Calculated properties

According to DFT (PBE), beta-SiC (-2.4% [110] uniaxial strain) has a harmonic average of the effective mass of holes over crystal directions of 0.507 m₀, an energy relative to the unstrained structure of 9.055 meV per atom and a uniaxial stress (tension positive) of -11.81 GPa. As measured, unstrained SiC (3C, F-43m) has a hole mass of 0.45 m_e. According to PET-OMAD-S (machine-learned potential), GeSi7 (P-4m2) (remark: without LO-TO splitting) has a highest Γ-point phonon frequency of 496 cm^-1.